Within DFT (PBEsol), CsHgInBr6 [P312] is found to have a softest optical mode frequency at q = 0 (negative if unstable) of 26.21 1/cm, an orientationally averaged electronic relative permittivity ε_r,∞ of 3.441 and a n_avg (long-wavelength limit, mean over directions) of 1.855.